{"formula": "Al(N(CH3)2)3 adsorbed on Al/Cu-terminated θ-CuAl2(101)", "xc": "rev-vdW-DF2", "ZPE change on adsorption [eV]": 0.04, "sum of net atomic Bader charges over the adsorbate [e]": -0.33, "work function shift on adsorption at 1 adsorbate per 1.88 nm² [eV]": -0.64, "highest harmonic vibrational frequency of the adsorbate [cm⁻¹]": 3032}